Simulation summary

crystal, space group, theory, r2SCAN high-frequency relative permittivity
In2HfCl6, P-3m1, DFT-r2SCAN, 4.07
Sr2H3I, P-3m1, DFT-r2SCAN, 4.22
PtP2H2, Pbca, DFT-r2SCAN, 9.56
WSeBr4, Cc, DFT-r2SCAN, 5.65
CaY2Se4, P2/m, DFT-r2SCAN, 5.86
Cd3ZnTe4, I-42m, DFT-r2SCAN, 7.61
Cs2AgBiCl6 double perovskite, -, DFT-r2SCAN, 3.78
BaAgP, P63/mmc, DFT-r2SCAN, 10.77
Ca6SiN2Se, Cmmm, DFT-r2SCAN, 8.45
Zn2GeSiAs4, P2221, DFT-r2SCAN, 12.00
alpha-NaFeO2-type KBiSe2, -, DFT-r2SCAN, 8.17
Cs2NaBP2, C2/m, DFT-r2SCAN, 4.44
Li5AgAs2, P-4m2, DFT-r2SCAN, 9.88
HfOCl2, Immm, DFT-r2SCAN, 3.68
K2S3, Cmc21, DFT-r2SCAN, 3.87
Mg(ClO2)2, C2, DFT-r2SCAN, 2.68